Simulation summary

rhombohedral Al5GaN5P (R3) was studied in B1WC (remark: doubtful: it includes the strain energy of another functional's geometry), where its energy of mixing from Al6N5P and Ga6N5P in the R3 structure equals -9.148 meV/atom.